We ran SCAN on Na2HF (P4/mmm) and found that its calculated band gap is 4.16 eV.

We ran PBEsol on InAlN2 (R3m) (+1% biaxial strain in the (0001) plane) and found that its volume is 13.0 Å³/atom.